First-principles data

With optB88-vdW, we obtain for a neutral Si vacancy defect (VSi) in TaSiC₂ (R3m, rhombohedral) (28-atom cell) a density of electronic states g(E) within roughly 0.4 eV on either side of the Fermi level of 0.276 states/eV per atom.
Calculations on an O-for-N substitution (ON) (site 2 of 6) in TaWN₂ (Pmm2, orthorhombic) (16.7% O) with GGA-PBEsol yield a density of electronic states g(E) within roughly 0.4 eV on either side of the Fermi level of 0.451 states/eV per atom.
With GGA-PBEsol, we obtain for Mg₁₇InAl₃Sn₃ (C2, monoclinic) a density of electronic states g(E) within roughly 0.4 eV on either side of the Fermi level of 0.426 states/eV per atom.
With PBE+rVV10L, we obtain for a neutral C vacancy defect (VC) in Ge₅C (P-1, triclinic) (24-atom cell) a density of electronic states g(E) within roughly 0.4 eV on either side of the Fermi level of 0.198 states/eV per atom.
With GGA-PBEsol, we obtain for a Hf-for-Zr substitution (HfZr) in ZrMoN₂ (P3m1, trigonal) (1 in 9) a density of electronic states g(E) within roughly 0.4 eV on either side of the Fermi level of 0.521 states/eV per atom.
With GGA-PBEsol, we obtain for Zn substituting for Co (site 3 of 3) in Fe6Co5Ni (Pmmm) (20% Zn) a density of electronic states g(E) within roughly 0.4 eV on either side of the Fermi level of 0.967 states/eV per atom, a spin polarization P close to the Fermi level of -65.45 %, a total spin magnetic moment of the cell of 23.8 μ_B and a largest local spin magnetic moment μ_spin of 2.751 μ_B.
With AM05, we obtain for CoRuNi₃Si₁₀ (Imm2, orthorhombic) a density of electronic states g(E) within roughly 0.4 eV on either side of the Fermi level of 0.228 states/eV per atom.
With LDA, we obtain for a neutral O vacancy defect (VO) (site 5 of 6) in NbTi₃O₈ (Pmm2, orthorhombic) (24-atom cell) a density of electronic states g(E) within roughly 0.4 eV on either side of the Fermi level of 0.436 states/eV per atom.
With PW91, we obtain for a Sb-for-Sn substitution (SbSn) (site 2 of 4) in Sn₄SiGe₅ (Imm2, orthorhombic) (5% Sb) a density of electronic states g(E) within roughly 0.4 eV on either side of the Fermi level of 0.126 states/eV per atom.
With GGA-PBEsol, we obtain for Ga₄Sb₃P (P-43m, cubic) a density of electronic states g(E) within roughly 0.4 eV on either side of the Fermi level of 0.059 states/eV per atom.
With GGA-PBEsol, we obtain for TiWO₅ (Pmn2₁, orthorhombic) a density of electronic states g(E) within roughly 0.4 eV on either side of the Fermi level of 0.009 states/eV per atom.
With GGA-PBEsol, we obtain for a Sb-for-Ge substitution (SbGe) (next to 3 Ni and 3 Pt) in Pt₃Ni₄Ge₃Si (P3m1, trigonal) (11.1% Sb) a density of electronic states g(E) within roughly 0.4 eV on either side of the Fermi level of 0.379 states/eV per atom.